Computed values

BaFeTeO6 (space group C2), double counting: following, kelvin: 600 by PBEsol+DMFT at 600 K => magnetic-ion contribution to the states at the poorer edge of that gap 41 %
KNiO2 (space group C2/m), double counting: following, kelvin: 600 by PBEsol+DMFT at 600 K => magnetic-ion contribution to the states at the poorer edge of that gap 54 %
FeCl (space group F-43m), double counting: following, kelvin: 600 by PBEsol+DMFT at 600 K => magnetic-ion contribution to the states at the poorer edge of that gap 0.0 %
Sr2Cu3O5 (space group Cmmm), double counting: following, kelvin: 600 by PBEsol+DMFT at 600 K => magnetic-ion contribution to the states at the poorer edge of that gap 0.0 %
CoMnSe2 (space group P-4m2), double counting: following, kelvin: 600 by PBEsol+DMFT at 600 K => magnetic-ion contribution to the states at the poorer edge of that gap 46 %
LaCrTeO6 (space group P-31c) by PBEsol+DMFT at 600 K => magnetic-ion contribution to the states at the poorer edge of that gap 61 %
La2NiMnO6 (lanthanum nickel manganite) (space group P21/c), double counting: following, kelvin: 600 by PBEsol+DMFT at 600 K => magnetic-ion contribution to the states at the poorer edge of that gap 45 %
spinel ZnFeCrO4 (space group Imma) by PBEsol+DMFT at 600 K => magnetic-ion contribution to the states at the poorer edge of that gap 13 %
Cs2Mn3S4 (space group Ibam) by PBEsol+DMFT at 600 K => magnetic-ion contribution to the states at the poorer edge of that gap 45 %
LiMnRuBr6 (space group P312), double counting: following, kelvin: 600 by PBEsol+DMFT at 600 K => magnetic-ion contribution to the states at the poorer edge of that gap 76 %
MnP-type FeS (space group Pnma), double counting: following, kelvin: 600 by PBEsol+DMFT at 600 K => magnetic-ion contribution to the states at the poorer edge of that gap 82 %
Ba2MnTeO6 (space group Fm-3m) by PBEsol+DMFT at 600 K => magnetic-ion contribution to the states at the poorer edge of that gap 0.0 %
La2NiAlO6 (space group R32) by PBEsol+DMFT at 600 K => magnetic-ion contribution to the states at the poorer edge of that gap 0.0 %
SrRu2O6 (space group P-31m), double counting: following, kelvin: 600 by PBEsol+DMFT at 600 K => magnetic-ion contribution to the states at the poorer edge of that gap 0.0 %
FeTiTaO6 (space group P42nm) by PBEsol+DMFT at 600 K => magnetic-ion contribution to the states at the poorer edge of that gap 2 %
murdochite-type Ni6MnO8 by PBEsol+DMFT at 600 K => magnetic-ion contribution to the states at the poorer edge of that gap 9 %
LiCr3O8 (space group C2/m), double counting: following, kelvin: 600 by PBEsol+DMFT at 600 K => magnetic-ion contribution to the states at the poorer edge of that gap 11 %
Sr2Mn2ZnAs2O2 (space group I4/mmm), double counting: following, kelvin: 600 by PBEsol+DMFT at 600 K => magnetic-ion contribution to the states at the poorer edge of that gap 27 %
Rb3V2Br9 (space group P63/mmc), double counting: following, kelvin: 600 by PBEsol+DMFT at 600 K => magnetic-ion contribution to the states at the poorer edge of that gap 79 %
La2V2O3S2 (space group I4/mmm), double counting: following, kelvin: 600 by PBEsol+DMFT at 600 K => magnetic-ion contribution to the states at the poorer edge of that gap 79 %
MnTcO3 (space group R-3), double counting: following, kelvin: 600 by PBEsol+DMFT at 600 K => magnetic-ion contribution to the states at the poorer edge of that gap 68 %